Calculated properties

* the reaction SiI2OC(CH3)(CHC(CH3)(O))* → SiIOC(CH3)(CHC(CH3)(O))* + I* on Ni/Si-terminated NiSi(010) (axes b < a < c): harmonic transition-state theory on r2SCAN+rVV10//rev-vdW-DF2 (remark: the same calculation in rev-vdW-DF2 missed its lab check on barriers; the barrier may be too low, as DFT didn't follow the whole path) lg(k_fwd/s⁻¹) at 200 °C 10.0, lg(k_fwd/s⁻¹) at 300 °C 10.4, lg(k_fwd/s⁻¹) at 400 °C 10.7, common logarithm of the rate constant of the back reaction in s⁻¹ per site, at 300 °C and unit coverages 2.4
* adsorbed Al(C2H5)2I → adsorbed Al(C2H5)2 + adsorbed I on η2-CuAl(001) with Al/Cu termination, lattice axes labelled so that b < c < a: harmonic transition-state theory on RPBE//rev-vdW-DF2 (remark: the saddle has no imaginary mode on a rigid slab) lg(k_fwd/s⁻¹) at 200 °C 9.1, lg(k_fwd/s⁻¹) at 300 °C 9.8, lg(k_fwd/s⁻¹) at 400 °C 10.2, common logarithm of the rate constant of the back reaction in s⁻¹ per site, at 300 °C and unit coverages 9.5, log₁₀ of the surface reaction probability per collision from the gas phase at 300 °C -2.7
* the reaction HCOOH* → HCOO* + H* on Mo(110) precovered with 6.2 O per nm², 1.12 nm² cell: harmonic transition-state theory on rev-vdW-DF2 (remark: this method missed its lab check on clean surfaces' barriers; the barrier may be too high, as the path starts above the reactants' lowest state) lg(k_fwd/s⁻¹) at 200 °C 9.2, lg(k_fwd/s⁻¹) at 300 °C 10.1, lg(k_fwd/s⁻¹) at 400 °C 10.8
* reaction Mo(N(CH3)2)4* → Mo(CH3NCH2)(N(CH3)2)3* + H* on Si-terminated tetragonal MoSi2(112) precovered with 4.8 CH3 per nm², 1.65 nm² cell: harmonic transition-state theory on RPBE//rev-vdW-DF2 (remark: the barrier may be too high, as the path starts above the reactants' lowest state; may be too fast, as any rise to the separated fragments isn't counted; the reactant is unbound in this method, so this means little) lg(k_fwd/s⁻¹) at 200 °C -26.8, lg(k_fwd/s⁻¹) at 300 °C -20.2, lg(k_fwd/s⁻¹) at 400 °C -15.5
* reaction Al(C2H5)(Cp)* → Al(Cp)* + C2H5* on Al/Ir-terminated IrAl(110): harmonic transition-state theory on RPBE//rev-vdW-DF2 (remark: an adsorbate's ring lies on the surface, and has nearly left its metal; the barrier may be far too high, as the top wasn't joined to the reactant; no saddle, as the path falls straight to the products) lg(k_fwd/s⁻¹) at 200 °C 3.5, lg(k_fwd/s⁻¹) at 300 °C 5.3, lg(k_fwd/s⁻¹) at 400 °C 6.6
* reaction Zr(CH3CH(CH2)CH3)Br3* → Zr(CH3C(CH2)CH3)Br3* + H* on Al-terminated D023-ZrAl3(110): harmonic transition-state theory on r2SCAN+rVV10//rev-vdW-DF2 (remark: the same calculation in rev-vdW-DF2 missed its lab check on barriers; the barrier may be too low, as DFT didn't follow the whole path) lg(k_fwd/s⁻¹) at 200 °C 8.4, lg(k_fwd/s⁻¹) at 300 °C 9.2, lg(k_fwd/s⁻¹) at 400 °C 9.8, common logarithm of the rate constant of the back reaction in s⁻¹ per site, at 300 °C and unit coverages 8.7
* decomposition of Si3H8* to SiH3SiH2* + SiH3* on Si-terminated TaSi2(10-12) with an overlayer of 11.8 Si atoms nm⁻², 1.53 nm² cell: harmonic transition-state theory on r2SCAN+rVV10//rev-vdW-DF2 (remark: the same calculation in rev-vdW-DF2 missed its lab check on clean surfaces' barriers) lg(k_fwd/s⁻¹) at 200 °C 1.3, lg(k_fwd/s⁻¹) at 300 °C 3.1, lg(k_fwd/s⁻¹) at 400 °C 4.4, common logarithm of the rate constant of the back reaction in s⁻¹ per site, at 300 °C and unit coverages -11.5, log₁₀ of the surface reaction probability per collision from the gas phase at 300 °C -8.5
* reaction Rh(hfac)(CO)2* → Rh(CF3C(O)CC(CF3)O)(CO)2* + H* on Rh(111) precovered with 7.6 H per nm², 1.57 nm² cell, hfac: hexafluoroacetylacetonate: harmonic transition-state theory on rev-vdW-DF2 (remark: this method missed its lab check on clean surfaces' barriers; may be too fast, as any rise to the separated fragments isn't counted) lg(k_fwd/s⁻¹) at 200 °C 0.7, lg(k_fwd/s⁻¹) at 300 °C 2.9, lg(k_fwd/s⁻¹) at 400 °C 4.6, log10 of the reactive sticking probability at 300 °C, assuming no blocking by the layer 0.0
* the reaction Ir(hfac)(CO)2* → Ir(CF3C(O)CC(CF3)O)(CO)2* + H* on Ir(211) precovered with 7.7 O per nm², 1.82 nm² cell, hfac: hexafluoroacetylacetonate: harmonic transition-state theory on rev-vdW-DF2 (remark: this method missed its lab check on clean surfaces' barriers; the barrier may be far too high, as the path may not begin at the reactant's lowest pose; may be too fast, as any rise to the separated fragments isn't counted) lg(k_fwd/s⁻¹) at 200 °C -15.0, lg(k_fwd/s⁻¹) at 300 °C -10.2, lg(k_fwd/s⁻¹) at 400 °C -6.9, log10 of the reactive sticking probability at 300 °C, assuming no blocking by the layer -17.3
* surface dissociation step CHCHCHCHCHC* + * → CHCCHCHCHC* + H* on Al/Ru-terminated RuAl(110): harmonic transition-state theory on r2SCAN+rVV10//rev-vdW-DF2 (remark: the same calculation in rev-vdW-DF2 missed its lab check on barriers; the slab's lower magnetic state isn't used) lg(k_fwd/s⁻¹) at 200 °C 8.3, lg(k_fwd/s⁻¹) at 300 °C 9.2, lg(k_fwd/s⁻¹) at 400 °C 9.9, common logarithm of the rate constant of the back reaction in s⁻¹ per site, at 300 °C and unit coverages 2.2
* reaction Ru(PhEt)(chd)* → Ru(chd)* + PhEt* on Ru(10-15) precovered with 1.2 PhEt per nm², 1.69 nm² cell, PhEt: ethylbenzene, chd: 1,3-cyclohexadiene: harmonic transition-state theory on optB88-vdW//rev-vdW-DF2 (remark: the same calculation in rev-vdW-DF2 missed its lab check on clean surfaces' barriers; an adsorbate's ring lies on the surface, and has nearly left its metal; the saddle has no imaginary mode on a rigid slab; may be too fast, as any rise to the separated fragments isn't counted) lg(k_fwd/s⁻¹) at 200 °C 8.4, lg(k_fwd/s⁻¹) at 300 °C 9.2, lg(k_fwd/s⁻¹) at 400 °C 9.8
* SiH3CH3* ⟶ SiH2CH3* + H* on a 5.1 nm⁻² F-precovered, Si-terminated IrSi(011) surface (b < a < c), 1.57 nm² cell: harmonic transition-state theory on r2SCAN+rVV10//rev-vdW-DF2 (remark: the same calculation in rev-vdW-DF2 missed its lab check on clean surfaces' barriers; it may split as it lands) lg(k_fwd/s⁻¹) at 200 °C 11.7, lg(k_fwd/s⁻¹) at 300 °C 11.8, lg(k_fwd/s⁻¹) at 400 °C 11.8